Sc(C2H5)2Br + Zn(C2H5)2 → Sc(C2H5)3 + Zn(C2H5)Br (gas-phase ligand exchange) was studied in collision-limit rate theory on CCSD(T)//ωB97X-D3(BJ) (remark: not checked against measurements; no saddle was found, and the real rate may be far lower), where its log10 of an upper limit on the rate constant (cm³ molecule⁻¹ s⁻¹) at 100 °C in the high-pressure limit equals -19.8, its log10 of an upper limit on the rate constant (cm³ molecule⁻¹ s⁻¹) at 200 °C in the high-pressure limit equals -17.5, its log10 of an upper limit on the rate constant (cm³ molecule⁻¹ s⁻¹) at 300 °C in the high-pressure limit equals -16.0 and its log10 of an upper limit on the rate constant (cm³ molecule⁻¹ s⁻¹) at 400 °C in the high-pressure limit equals -15.0. MoCl5 + Al(C2H5)3 → Mo(C2H5)Cl4 + Al(C2H5)2Cl (gas-phase ligand exchange) was studied in collision theory for hard spheres 5 Å across (remark: not checked against measurements; no saddle was found, and the real rate may be far lower; one step's saddle wasn't found in DFT), where its log10 of an upper limit on the rate constant (cm³ molecule⁻¹ s⁻¹) at 100 °C in the high-pressure limit equals -9.6, its log10 of an upper limit on the rate constant (cm³ molecule⁻¹ s⁻¹) at 200 °C in the high-pressure limit equals -9.6, its log10 of an upper limit on the rate constant (cm³ molecule⁻¹ s⁻¹) at 300 °C in the high-pressure limit equals -9.5 and its log10 of an upper limit on the rate constant (cm³ molecule⁻¹ s⁻¹) at 400 °C in the high-pressure limit equals -9.5. Within collision-limit rate theory on ωB97M-V//ωB97X-D3(BJ), Ti(CH3)2F2 + Al(CH3)3 → Ti(CH3)3F + Al(CH3)2F (gas-phase ligand exchange) (remark: not checked against measurements; no saddle was found, and the real rate may be far lower) is found to have a log10 of an upper limit on the rate constant (cm³ molecule⁻¹ s⁻¹) at 100 °C in the high-pressure limit of -11.5, a log10 of an upper limit on the rate constant (cm³ molecule⁻¹ s⁻¹) at 200 °C in the high-pressure limit of -10.9, a log10 of an upper limit on the rate constant (cm³ molecule⁻¹ s⁻¹) at 300 °C in the high-pressure limit of -10.5 and a log10 of an upper limit on the rate constant (cm³ molecule⁻¹ s⁻¹) at 400 °C in the high-pressure limit of -10.2. the protolytic elimination of HCl from CoCl2 + H2O2 to form Co(OOH)Cl in the gas phase was studied in collision-limit rate theory on r²SCAN-D4//ωB97X-D3(BJ) (remark: the same calculation in ωB97M-V missed its lab check on rates; no saddle was found, and the real rate may be far lower), where its log10 of an upper limit on the rate constant (cm³ molecule⁻¹ s⁻¹) at 100 °C in the high-pressure limit equals -13.9, its log10 of an upper limit on the rate constant (cm³ molecule⁻¹ s⁻¹) at 200 °C in the high-pressure limit equals -12.8, its log10 of an upper limit on the rate constant (cm³ molecule⁻¹ s⁻¹) at 300 °C in the high-pressure limit equals -12.0 and its log10 of an upper limit on the rate constant (cm³ molecule⁻¹ s⁻¹) at 400 °C in the high-pressure limit equals -11.5. the protolytic elimination of HCl from Sn(NH2)Cl + NH3 to form Sn(NH2)2 in the gas phase was studied in collision-limit rate theory on PBE0-D3(BJ)//ωB97X-D3(BJ) (remark: the same calculation in ωB97M-V missed its lab check on rates; no saddle was found, and the real rate may be far lower), where its log10 of an upper limit on the rate constant (cm³ molecule⁻¹ s⁻¹) at 100 °C in the high-pressure limit equals -24.3, its log10 of an upper limit on the rate constant (cm³ molecule⁻¹ s⁻¹) at 200 °C in the high-pressure limit equals -21.2, its log10 of an upper limit on the rate constant (cm³ molecule⁻¹ s⁻¹) at 300 °C in the high-pressure limit equals -19.0 and its log10 of an upper limit on the rate constant (cm³ molecule⁻¹ s⁻¹) at 400 °C in the high-pressure limit equals -17.5. the gas-phase protolysis Sn(NH2)3Cl + NH3 → Sn(NH2)4 + HCl was studied in collision-limit rate theory on r²SCAN-D4//ωB97X-D3(BJ) (remark: the same calculation in ωB97M-V missed its lab check on rates; no saddle was found, and the real rate may be far lower), where its log10 of an upper limit on the rate constant (cm³ molecule⁻¹ s⁻¹) at 100 °C in the high-pressure limit equals -23.8, its log10 of an upper limit on the rate constant (cm³ molecule⁻¹ s⁻¹) at 200 °C in the high-pressure limit equals -20.8, its log10 of an upper limit on the rate constant (cm³ molecule⁻¹ s⁻¹) at 300 °C in the high-pressure limit equals -18.8 and its log10 of an upper limit on the rate constant (cm³ molecule⁻¹ s⁻¹) at 400 °C in the high-pressure limit equals -17.3. the protolysis reaction YCl3(g) + (CH3)2NNH2(g) → Y(CH3N(CH3)NH)Cl2(g) + HCl(g) was studied in collision-limit rate theory on PBE0-D3(BJ)//ωB97X-D3(BJ) (remark: the same calculation in ωB97M-V missed its lab check on rates; no saddle was found, and the real rate may be far lower; the pair may be trapped as a complex), where its log10 of an upper limit on the rate constant (cm³ molecule⁻¹ s⁻¹) at 100 °C in the high-pressure limit equals -16.4, its log10 of an upper limit on the rate constant (cm³ molecule⁻¹ s⁻¹) at 200 °C in the high-pressure limit equals -15.2, its log10 of an upper limit on the rate constant (cm³ molecule⁻¹ s⁻¹) at 300 °C in the high-pressure limit equals -14.3 and its log10 of an upper limit on the rate constant (cm³ molecule⁻¹ s⁻¹) at 400 °C in the high-pressure limit equals -13.7. the protolytic elimination of HCl from RuClF(CO)3 + HF to form RuF2(CO)3 in the gas phase was studied in collision-limit rate theory on r²SCAN-D4//ωB97X-D3(BJ) (remark: the same calculation in ωB97M-V missed its lab check on rates; no saddle was found, and the real rate may be far lower), where its log10 of an upper limit on the rate constant (cm³ molecule⁻¹ s⁻¹) at 100 °C in the high-pressure limit equals -15.5, its log10 of an upper limit on the rate constant (cm³ molecule⁻¹ s⁻¹) at 200 °C in the high-pressure limit equals -14.2, its log10 of an upper limit on the rate constant (cm³ molecule⁻¹ s⁻¹) at 300 °C in the high-pressure limit equals -13.3 and its log10 of an upper limit on the rate constant (cm³ molecule⁻¹ s⁻¹) at 400 °C in the high-pressure limit equals -12.7. Within collision-limit rate theory on ωB97M-V//ωB97X-D3(BJ), TiH3I + BH3 → TiH4 + BH2I (gas-phase ligand exchange) (remark: not checked against measurements; no saddle was found, and the real rate may be far lower; the pair may be trapped as a complex) is found to have a log10 of an upper limit on the rate constant (cm³ molecule⁻¹ s⁻¹) at 100 °C in the high-pressure limit of -26.0, a log10 of an upper limit on the rate constant (cm³ molecule⁻¹ s⁻¹) at 200 °C in the high-pressure limit of -22.5, a log10 of an upper limit on the rate constant (cm³ molecule⁻¹ s⁻¹) at 300 °C in the high-pressure limit of -20.2 and a log10 of an upper limit on the rate constant (cm³ molecule⁻¹ s⁻¹) at 400 °C in the high-pressure limit of -18.6. ZrH2Cl2 + AlH3 → ZrH3Cl + AlH2Cl (gas-phase ligand exchange) was studied in collision-limit rate theory on ωB97M-V//ωB97X-D3(BJ) (remark: not checked against measurements; no saddle was found, and the real rate may be far lower; the pair may be trapped as a complex), where its log10 of an upper limit on the rate constant (cm³ molecule⁻¹ s⁻¹) at 100 °C in the high-pressure limit equals -16.4, its log10 of an upper limit on the rate constant (cm³ molecule⁻¹ s⁻¹) at 200 °C in the high-pressure limit equals -14.8, its log10 of an upper limit on the rate constant (cm³ molecule⁻¹ s⁻¹) at 300 °C in the high-pressure limit equals -13.7 and its log10 of an upper limit on the rate constant (cm³ molecule⁻¹ s⁻¹) at 400 °C in the high-pressure limit equals -12.9. Within collision-limit rate theory on PW6B95-D3(BJ)//ωB97X-D3(BJ), MoH(O)2Br + BH3 → MoH2(O)2 + BH2Br (gas-phase ligand exchange) (remark: not checked against measurements; no saddle was found, and the real rate may be far lower; the pair may be trapped as a complex) is found to have a log10 of an upper limit on the rate constant (cm³ molecule⁻¹ s⁻¹) at 100 °C in the high-pressure limit of -18.4, a log10 of an upper limit on the rate constant (cm³ molecule⁻¹ s⁻¹) at 200 °C in the high-pressure limit of -16.4, a log10 of an upper limit on the rate constant (cm³ molecule⁻¹ s⁻¹) at 300 °C in the high-pressure limit of -15.1 and a log10 of an upper limit on the rate constant (cm³ molecule⁻¹ s⁻¹) at 400 °C in the high-pressure limit of -14.2.